First-principles data

When the (11-20) surface plane of TaMo6 (R-3) (11.8 Å thick film) is calculated with HSE06, the theoretical band gap E_g is 0.00 eV.
We ran PBEsol on a S-on-Se substitution in a sheet of TeSe2 (sublattice concentration 1/24) and found that its IP is 5.30 eV.
We ran r2SCAN on a neutral native Pt interstitial in CaPt2B2C (I4/mmm) (30-atom simulation cell) and found that its density of states within about 0.4 eV of the Fermi energy is 0.173 states/eV per atom.
We ran PET-OMat-S (machine-learned potential) on ZrCo2Ni4 (I4/mmm) and found that its compression modulus is 178 GPa.
When Sb substituting for Pt in L12 Fe3Pt (Pm-3m) (1 in 8) is calculated with BEEF-vdW (remark: doubtful), the net spin magnetic moment per cell is 63.54 μ_B.
We ran PBEsol on the (100) surface of Cs2SnCl2At2 (I4/mmm) (11.1 Å film) and found that its specific surface energy is 0.13 J m-2.
We ran r2SCAN on the (001) surface plane of PtAg8 (I4/mmm) (8.0 Å thick film) and found that its work function is 4.32 eV.
We ran HSE06+D3 on a 2D sheet of CaHI (calcium hydride iodide) (P4/nmm) (3L) (remark: doubtful: the cell may not be fully relaxed) and found that its IP is 6.99 eV.